First-principles data

## P located at the Σ5 (001) twist grain boundary of bcc Mo, solute swapped for a Mo atom 0.4 Å from the plane of the boundary, one per 0.99 nm² of boundary area
r2SCAN results
remark: this method missed its lab check
solute binding energy relative to a substitutional site in bulk Mo, negative if bound: -1.78 eV